Calculated properties

amorphous SiO2 with 4.1 OH per nm², reaction O-H* + SiMe2(tBu)(NMe2) → O-SiMe2(tBu)* + HNMe2 (SiMe2(tBu)(NMe2) = (tert-butyl)(dimethylamino)dimethylsilane), 1.45 nm² cell
functional: HSE06-D3(BJ)//r2SCAN+rVV10
remark: r2SCAN+rVV10 missed its lab check on barriers; a lower path may exist; one patch of a glass that a learned potential made; the slab has a lower form
activation barrier from the adsorbed state: 0.81 eV
transition-state energy referenced to the reactants at infinite separation: -0.33 eV

Si(111) terminated with one F per outermost Si atom, etch step (*Si)SiF3 + *Si-F → *Si + *Si + SiF4(g) (SiF4 leaving, with a neighbour's F; once the site has reacted with 2 F2), 1.15 nm² supercell
functional: r2SCAN+rVV10
remark: this method missed its lab check on barriers; an adsorbed atom starts beneath the surface
reaction barrier: 1.02 eV
barrier for the reverse step, starting from the adsorbed products: 1.32 eV